| crystal | system | functional | remark | binding energy of the reactant on the surface before reaction (negative if bound) [eV] |
|---|---|---|---|---|
| silicon (100)-(2×1) with a single chlorine on each dimer atom | etch step (*Si)2SiCl2 + Cl(g) → (*Si)SiCl3 + *Si• (Cl• breaking the Si-Si back bond; once the site has reacted with 1 Cl2), 1.18 nm² supercell | r²SCAN+rVV10 | not checked against measurements; includes the strain of a crowded layer; without the halogen atom's spin-orbit coupling | -0.44 |